Si at the Σ3 (112)[11̄0] symmetric tilt grain boundary of bcc W, substitutional at the most open W site, one solute per 0.74 nm²
functional: r²SCAN
remark: this method missed its lab check
segregation energy from substitutional solution in bulk tungsten (negative when the solute is bound): -0.03 eV